DFT results

Within r2SCAN+rVV10, the etch step (*N)2Si(OH)2 + H2O(g) + H2O(g) → (*N)Si(OH)3 + *NH + H2O(g) (H2O breaking the Si-N back bond, with a second H2O as the proton's relay; once the site has reacted with 1 H2O; the site also has a dative bond to *NH2) on β-Si₃N₄(0001) surface with 6.0 OH groups and 6.0 NH groups per nm² (1.50 nm² surface cell) (remark: not checked against measurements; the surface is metastable, as it has a lower form) is found to have a co-adsorption energy of both molecules before reaction (negative if bound) of -1.32 eV.